Simulation summary

4H-carborundum, Rh dopant on a Si site (Rh(Si)), 4H polytype, charge -2, spin 3/2, on the hexagonal site of Si, about C3v symmetry, nucleus: Si with 4 C at 1.82 to 1.90 Å, 3.07 Å from the atom with the most spin, mean of 6 alike
functional: r2SCAN on HSE06 geometries
remark: the isotropic part lacks core polarization
²⁹Si isotropic hf coupling (Axx + Ayy + Azz)/3: -3.16 MHz
silicon-29 dipolar hyperfine coupling constant (A∥ − A_iso)/2: 0.21 MHz

atomic O adsorbed on Ru/Si-terminated CsCl-type RuSi(110) precovered with 12.3 O per nm², 0.97 nm² cell
functional: rev-vdW-DF2
remark: this method missed its lab check on clean surfaces; the surface itself rearranges; the layer rearranges into a higher form than its reference, and a lower one may exist; the layer has a lower arrangement that the search missed; the search may have missed a lower arrangement of the layer; may include a further rebuilding of the surface
formation energy (reference species: H2O(g), H2(g)): -0.44 eV
ΔΔE_ads vs. clean surface (positive = weaker binding): -0.21 eV

(101) surface of α-cristobalite SiO2 with 4.9 Q³ silanols/nm², band of the Si-O stretch of O bonded to Hf and Si (mixed with the Hf-O stretch of O bonded to Hf and Si; one mode per cell) at the reacting site before the step O-Hf(C5H5)(NMe2)2* → O-HfH(C5H5)(NMe2)* + MeN=CH2 (earlier: HfCp(NMe2)3 binds at O-H and loses NMe2 as HNMe2), computational cell 1.6 nm² in area
functional: r2SCAN+rVV10
remark: such values missed their lab check in r2SCAN+rVV10
harmonic vibrational wavenumber ν̃: 1055 cm^-1
ν̃_harm with H replaced by ²H: 1052 cm^-1

amorphous In-Ga-Zn oxide (In:Ga:Zn = 3:2:1), In atom (bonded to 4 O; to 6 O without the defect; 3.59 Å from the defect) at an O vacancy holding two H (charge 0; as two H on metals; the missing O was bonded to 2 In and 2 Ga; nearest metals Ga at 1.6 Å, Ga at 1.9 Å, In at 2.9 Å, In at 3.4 Å and In at 3.5 Å)
functional: HSE06 on r2SCAN geometries
remark: such values missed their lab check, which had only other elements; a learned potential made the glass; includes a lasting rearrangement of the glass
¹¹⁵In nuclear quadrupole coupling constant (C_Q): 263 MHz